Computed values

Formula & Symmetry & System & Theory & Compression modulus [GPa] \\
\hline
Pt$_{2}$ZnAl$_{2}$ & P$\bar{3}$m1 & at a pressure of 8 GPa & PET-MAD-S 1.6 (machine-learned potential) & 177 \\